The (11$\bar{2}$0) surface of AlGa$_{3}$N$_{4}$ (P3m1) (6.3 Å thick film) was studied in GGA-PBEsol, where its ionization energy equals 5.9 eV.
Within GGA-PBEsol, cubic Laves phase Al$_{2}$Lu (Fd$\bar{3}$m) is found to have an electronic density of states near the Fermi level (within about 0.4 eV) of 0.503 states/eV per atom.
bismuth antimonate (BiSbO$_{4}$) (Cmmm) was studied in GGA-PBE, where its lattice parameter along the a axis equals 7.195 angstrom, its b lattice parameter equals 7.434 angstrom, its c lattice constant equals 3.310 angstrom, its crystal density equals 7.406 g/cm^3, its mean nearest-neighbor separation equals 2.073 angstrom and its shortest interatomic distance equals 1.973 angstrom.
Within GGA-PBEsol, ReBa$_{2}$GeO$_{6}$ (P$\bar{3}$m1) is found to have a formation energy of -2.0 eV/atom.